Crystal; Symmetry; Functional; Result
Ti5As3; P63/mcm; DFT-r2SCAN; "d_NN(Ti–As) 2.55 Å; shortest Ti–Ti distance 2.58 Å"
Ca2Ag3Zn2; C2/m; DFT-r2SCAN; "d_NN(Ag–Zn) 2.69 Å; d_NN(Ca–Zn) 3.00 Å"
Hf4Zr5; I4/mmm; DFT-r2SCAN; "shortest Zr–Zr distance 3.16 Å; d_NN(Hf–Zr) 3.17 Å"
VAu7; Fm-3m; DFT-r2SCAN; "shortest Au–Au distance 2.91 Å; d_NN(V–Au) 2.91 Å"
LiPtH2F8; P-1; r2SCAN+rVV10; "d_NN(H–F) 0.95 Å; d_NN(Pt–F) 1.87 Å; d_NN(Li–F) 1.93 Å"
C13H10ClNO3S; P-1; r2SCAN+rVV10; "d_NN(H–N) 1.02 Å; d_NN(C–H) 1.08 Å; d_NN(C–O) 1.22 Å; shortest C–C distance 1.38 Å; d_NN(O–S) 1.44 Å; d_NN(C–Cl) 1.73 Å"
Y6MgS8; Fm-3m; DFT-r2SCAN; "d_NN(Mg–S) 2.64 Å; d_NN(Y–S) 2.75 Å"
NpHS; P-6m2; DFT-r2SCAN; "d_NN(Np–H) 2.24 Å; d_NN(Np–S) 2.95 Å"
Sc6Sb2Te3Se; C2/m; DFT-r2SCAN; "d_NN(Sc–Se) 2.68 Å; d_NN(Sc–Sb) 2.87 Å; d_NN(Sc–Te) 2.93 Å"
Ca4Pt2In5; P2/m; DFT-r2SCAN; "d_NN(Pt–In) 2.81 Å; d_NN(Ca–Pt) 2.90 Å; shortest In–In distance 2.97 Å"
Ba4CuZn3; Pmm2; DFT-r2SCAN; "d_NN(Cu–Zn) 2.48 Å; shortest Zn–Zn distance 2.51 Å; d_NN(Ba–Cu) 3.37 Å; d_NN(Ba–Zn) 3.39 Å"
Pt12ZnSn3; P4/mmm; DFT-r2SCAN; "shortest Pt–Pt distance 2.75 Å; d_NN(Pt–Zn) 2.75 Å; d_NN(Pt–Sn) 2.81 Å"
Rb3Mn2Se4; C2/c; r2SCAN+rVV10; "d_NN(Mn–Se) 2.48 Å; d_NN(Rb–Se) 3.33 Å"
(N2H6)(HPO3F)2; C2/c; r2SCAN+rVV10; "d_NN(H–O) 1.01 Å; d_NN(N–H) 1.05 Å; d_NN(P–O) 1.50 Å; d_NN(P–F) 1.57 Å"
K3PaTe8; I-42m; r2SCAN+rVV10; "shortest Te–Te distance 2.78 Å; d_NN(Pa–Te) 3.06 Å; d_NN(K–Te) 3.45 Å"
CsSm2Ag3Te5; Cmcm; r2SCAN+rVV10; "d_NN(Ag–Te) 2.77 Å; d_NN(Sm–Te) 3.10 Å; d_NN(Cs–Te) 3.78 Å"